transition-state theory on rev-vdW-DF2//r²SCAN+rVV10 gives bis(ethylcyclopentadienyl)ruthenium adsorbed on a full inhibitor layer of CF3C2H4SH (bound by CF3C2H4SH → C3H4SF3* + ½ H2; 5.7 per nm²), less one molecule per cell, on clean Ru(0001) surface (surface cell area 1.57 nm²) (remark: not checked against measurements; the reference layer relaxed to a lower form; with estimated vibrations) a base-10 logarithm of the rate constant for desorption of the intact molecule in s⁻¹ at 150 °C of 12.1.
transition-state theory on r²SCAN+rVV10 predicts that the reaction C12H28NSi* + H2O → SiMe2(nOct)(NMe2) + OH* at a full inhibitor layer of (dimethylamino)dimethyl(octyl)silane (bound by SiMe2(nOct)(NMe2) → SiC12H28N* + ½ H2; 1.3 per nm²) on clean Cu(111) surface (1.48 nm² periodic slab, gas held at 10 Pa) (remark: this method missed its lab check on layers' densities and losses; crowded by its periodic images) has a log10 of the net rate per site in s⁻¹ at 150 °C, ignoring competing reactions of -5.6, a log10 of the net rate per site in s⁻¹ at 250 °C, ignoring competing reactions of -4.3, a log10 of the net rate per site in s⁻¹ at 350 °C, ignoring competing reactions of -3.4 and a log10 of the net rate per site in s⁻¹ at 450 °C, ignoring competing reactions of -2.7.
transition-state theory on rev-vdW-DF2//r²SCAN+rVV10 gives the reaction C4H9S* + H2O → BuSH + OH* at a full inhibitor layer of butanethiol (bound by BuSH → C4H9S* + ½ H2; 6.1 per nm²) on clean W(110) surface (1.48 nm² periodic slab, gas held at 10 Pa) (remark: r2SCAN+rVV10 missed its lab check on layers' densities and losses; includes a rearrangement of the surface) an Arrhenius activation energy E_a with the adsorbed state as initial state, T = 250 °C of 0.33 eV and a base-10 logarithm of the unimolecular rate constant from the adsorbed state in s⁻¹ at 250 °C of 9.1.
transition-state theory on r²SCAN+rVV10 predicts that the reaction O-[C3H9Si]* + ZrCp(NMe2)3 → O-Zr(C5H5)(NMe2)2* + [C3H9Si]NMe2 (ZrCp(NMe2)3 = (cyclopentadienyl)tris(dimethylamido)zirconium) at a full inhibitor layer of (dimethylamino)trimethylsilane (bound by SiMe3(NMe2) + H* → SiC3H9* + C2H7N; 2.5 per nm²) on a-HfO2 with an OH site density of 6.7 sites/nm² (1.19 nm² periodic slab, gas held at 10 Pa) (remark: not checked against measurements; a higher saddle may lie on the way; from a constrained structure, not a true saddle; one patch of a glass that a learned potential made; with estimated vibrations) has a base-10 logarithm of the Arrhenius A factor for reaction from the adsorbed precursor state in s⁻¹ at 250 °C of 9.7 and a base-10 logarithm of the unimolecular rate constant from the adsorbed state in s⁻¹ at 250 °C of -17.9.